{"compound": "N at the symmetric Σ9 (221)[1-10] tilt GB in Rh (fcc)", "system": "solute concentration per unit boundary area: 1.15 nm⁻²", "method": "DFT-PBEsol", "remark": "the same calculation in r2SCAN missed its lab check", "lowest segregation energy E_seg,min with respect to the most stable solute site in bulk Rh (negative if bound) [eV]": -1.09}